First-principles data

Within r²SCAN+rVV10, the reaction Ga-O-H* + SiCl4 → Ga-O-SiCl3* + HCl (next cycle's ligand exchange; following O-H* + GaMe3 → O-GaMe2* + CH4 and then O-GaMe2* + H2O → O-GaMe(OH)* + CH4 and then O-GaMe(OH)* + H2O → O-Ga(OH)2* + CH4; the grafted Ga is bonded to one O and one OH of the surface) on α-cristobalite SiO₂(101) surface with 4.9 single silanol groups/nm² (slab area 1.63 nm² per cell) (remark: the starting surface has a lower form) is found to have a length of the newly formed Si–O bond in the product of 1.58 angstrom.